ZnCdOS in #9
functional: DFT-HSE06
volume: 17.7 Å³/atom